According to r2SCAN+rVV10 with HSE06 band edges, a BaS(100) [Fm-3m]/TlSbTe2(10-14) [R-3m] stack has a valence band offset Ev(BaS) − Ev(TlSbTe2) of -2.02 eV and a conduction band offset Ec(BaS) − Ec(TlSbTe2) of 0.934 eV. At the r2SCAN+rVV10 level, NaCl(110) [Fm-3m] deposited on CdSe(110) [F-43m], coincidence cell 2 shows a work of separation (WoS) of 0.261 J/m^2, a closest atomic contact across the interface of 2.71 Å and an interfacial dipole of -0.639 eV. At the r2SCAN+rVV10 with HSE06 band edges level, a Pb3O4(100) [Pbam]/SrGd2O4(001) [Pnma] stack, coincidence cell 2 (remark: 4f levels left out) shows a valence band offset Ev(Pb3O4) − Ev(SrGd2O4) of 0.772 eV and a conduction band offset Ec(Pb3O4) − Ec(SrGd2O4) of -2.57 eV. According to r2SCAN meta-GGA, the a-TiO2/4H-SiC interface (remark: a learned potential made the glass) has an insulator density of 3.38 g/cm3 and an electronic dielectric constant of the gate insulator of 4.89. At the r2SCAN+rVV10 level, B12BeN2 [C2/c] shows a crystal density of 2.61 g/cm3 and a cohesive energy per atom of 6.43 eV per atom. At the HSE06+SOC level, the Si0.1875Ge0.6875Sn0.125–Si heterointerface grown on Si0.78125Ge0.21875(001) shows a conduction band offset Ec(Si) − Ec(Si0.1875Ge0.6875Sn0.125) of -0.360 eV and a computed band gap of Si of 0.979 eV. At the r2SCAN+rVV10 with HSE06 band edges level, a BeO(10-10) [P6_3mc]/RbCaF3(100) [Pm-3m] stack, coincidence cell 2 shows a valence band offset Ev(BeO) − Ev(RbCaF3) of 1.96 eV and a conduction band offset Ec(BeO) − Ec(RbCaF3) of 2.84 eV. At the r2SCAN meta-GGA level, BOsZr(110) [I4_1md] (remark: perhaps lowered by a distortion) shows a surface energy per unit area of 1.57 J/m^2. At the r2SCAN+rVV10 with HSE06 band edges level, GeO2(110) [P4_2/mnm] covered by IrO2(100) [P4_2/mnm], coincidence cell 3 (remark: this method failed a lab check: a barrier's change between two metals on one substrate) shows a φBn of 0.207 eV and a φBp of 3.54 eV. At the r2SCAN+rVV10 level, Ag3Sn(001) [Pmmn] deposited on CuAlO2(01-12) [R-3m] (remark: this method failed a lab check: work of separation) shows a work of separation (WoS) of 0.771 J/m^2. According to DFT (PBEsol), InOSc3 [Pm-3m] (partner: Mg(0001)) has a PBEsol work of adhesion Wad of the interface with Mg(0001) of 1.89 J/m^2 and a PBEsol-calculated adhesion-to-cohesion ratio for contact with magnesium (0001) of 1.50. According to HSE06+SOC, the GaAsSb (Sb fraction 0.3125)–AlAs heterointerface grown on AlAs(001) has a conduction band offset Ec(AlAs) − Ec(GaAs0.6875Sb0.3125) of 0.0330 eV, a valence band offset Ev(GaAs0.6875Sb0.3125) − Ev(AlAs) of 1.06 eV, a computed band gap of GaAs0.6875Sb0.3125 of 0.900 eV and a computed band gap of AlAs of 1.99 eV.